Compound, Symmetry, Case, Method, Remark, Result
Mg3AsN, Imma, -, r2SCANh, -, ΔEf -0.91 eV per atom
La16CuNi7O32, P-1, -, r2SCAN+U, the magnetic order is undecided, largest site-resolved magnetic moment 1.61 μ_B; μ_0M_s 0.02 T; min(E_non-FM) − EFM -81 meV per magnetic atom
beryllium gallium vanadium oxide BeGaVO4, "Pnma, no. 62", -, r2SCAN, the magnetic order is undecided, net magnetization 0.00 μB per atom
potassium tantalum niobium oxide K2TaNbO6, "P4mm, no. 99", -, r2SCAN, -, electronic contribution to the dielectric constant from r2SCAN 4.88
La8Ta7PO32, P1, -, r2SCANh, -, average volume per atom 13.4 Å³/atom
Sr6Zn3Ga2Sn2Se16, "I2_13, no. 199", -, r2SCAN+rVV10, -, G 20 GPa; Young's modulus of elasticity 52 GPa
IrSbP, "P2_1/c, no. 14", -, QSGW with the vertex, -, Eg (QSGW with vertex corrections) 1.28 eV; lowest direct QP bandgap (QSGW incl. vertex correction) 1.28 eV
scandium gallium nitride Sc9GaN9, "P4/mmm, no. 123", -, r2SCAN, -, weighted surface energy γ̄ (Wulff shape) 0.72 J m⁻²; fraction of the Wulff shape covered by the predominant {hkl} family 63 %; Wulff shape flatness 3.51; elongation ratio of the Wulff shape 1; Wulff shape sphericity Ψ 0.68; formation energy of a 5 nm nanoparticle -1.900 eV per atom
Heusler AgAuZn2, -, -, r2SCAN, -, compression modulus 124 GPa
barium platinum antimonide BaPtSb, "P-6m2, no. 187", -, r2SCAN, -, compression modulus 64 GPa
aluminum titanium oxide AlTi17O36, "I-4m2, no. 119", -, r2SCAN+U, -, ΔEf -3.25 eV per atom
Cd4(OH)S3Cl, "P2_1/m, no. 11", (001) surface, band alignment in G0W0 (on r2SCAN's bands), -, G₀W₀ ionisation potential (IP) 8.21 eV; one-shot GW electron affinity at the most stable facet 5.48 eV
Na2LaInPb4 intermetallic, "I4/mmm, no. 139", (114) surface, r2SCAN+rVV10, -, WF 3.46 eV
yttrium dialuminide, "Fd-3m, no. 227", -, r2SCAN, -, net magnetization 0.00 μB per atom
magnesium titanium oxide MgTiO2, "P6_3/mmc, no. 194", (20-21) surface, r2SCAN, may be polar, surface energy γ 1.74 J m⁻²
LiNbO2F2, "P2_1/c, no. 14", -, HSE06, -, "calculated smallest direct band-gap energy Eg,dir 5.23 eV; calculated electronic band gap Eg with SOC included 5.12 eV"
palladium boride Pd3B2, "Ia-3, no. 206", (111) surface, r2SCAN, -, WF 4.89 eV
ZnAl4P2Se4, "C222, no. 21", -, r2SCAN, -, net magnetization 0.00 μB per atom
TaNi2Pd intermetallic, "P4/nmm, no. 129", -, r2SCAN, -, ΔEf -0.35 eV per atom
C16 Zr2Ni, I4/mcm, "(100) surface, no spin", r2SCAN, -, surface energy γ 1.97 J m⁻²
Ca3Dy2O6, C2/m, (10-1) surface, r2SCAN, 4f levels left out, ionization potential (IP) 4.59 eV
palladium hafnium titanium sulfide PdHfTi2S6, "R-3, no. 148", (2-1-16) surface, r2SCAN, -, WF 5.16 eV
Mg16Se13S3, "P6_3/mmc, no. 194", -, r2SCAN, -, ΔEf -1.48 eV per atom
Mg2ZnTe3, Cmc21, Cr on Mg's site, "the study of a defect (r2SCAN, against HSE06's band edges)", -, defect formation energy at mid-gap under the most favorable growth conditions 0.87 eV